Computed values

According to DFT (r2SCAN), intermetallic HfTi₃Fe₂ (P4/mmm) has an elastic stiffness constant C11 of 206 GPa, an elastic stiffness constant C12 of 41.7 GPa, an elastic stiffness constant C13 of 72.3 GPa, an elastic stiffness constant C33 of 184 GPa, an elastic stiffness constant C44 of 54.8 GPa and an elastic stiffness constant C66 of 47.7 GPa. According to DFT (r2SCAN), intermetallic LaMg₉Ga₃ (C2/m) has a plasma energy of 4.35 eV, a root mean square (RMS) electron velocity on the Fermi surface of 6.58 ×10⁵ m/s, a λ × ρ0 of 18.5 ×10⁻¹⁶ Ω m², a minimum plasma energy ħω_p of 3.45 eV, a largest principal value of ωp of 5.53 eV and a figure of merit ρλ along the optimal transport axis of 12.4 ×10⁻¹⁶ Ω m².